DFT results

Ga3InSe4 in P3m1, trigonal, +1.5% uniaxial strain along [11-20], other dimensions held
functional: PBE+D3(BJ)
calculated direct band gap: 0.426 eV

Ir3Rh in C2/m, +2.25% shear strain between [100] and [010]
functional: PBE
calculated band gap: 0.00 eV

TiSnS4 in P3m1, trigonal, on the lattice of SnGeS4
functional: r²SCAN+D3(BJ)
remark: doubtful
harmonic mean of the directional hole effective masses: 0.280 m_0

Bi3Te2Se in P3m1
functional: PET-MAD-S 1.6+D3(BJ) (machine-learned potential)
lowest zone-centre optic mode frequency (negative when imaginary): 15.24 cm^-1